{"formula": "double perovskite Ba₂HoRuO₆", "xc": "r2SCAN", "mean Ba Bader volume [Å³]": 22.3, "mean Ho Bader volume [Å³]": 12.3, "mean Ru Bader volume [Å³]": 9.6, "mean O Bader volume [Å³]": 13.0}
{"formula": "TlHg₂InF₈", "sg": "P1̄", "xc": "r2SCAN", "mean Tl Bader volume [Å³]": 27.1, "mean Hg Bader volume [Å³]": 20.1, "mean In Bader volume [Å³]": 11.4, "mean F Bader volume [Å³]": 14.6}
{"formula": "RhZn₂", "sg": "Cmcm", "xc": "r2SCAN", "mean Rh Bader volume [Å³]": 17.1, "mean Zn Bader volume [Å³]": 11.6}
{"formula": "Ba2SrGa2Al3", "sg": "P63/mmc", "xc": "r2SCAN", "mean Ba Bader volume [Å³]": 28.3, "mean Sr Bader volume [Å³]": 24.4, "mean Ga Bader volume [Å³]": 36.1, "mean Al Bader volume [Å³]": 22.7}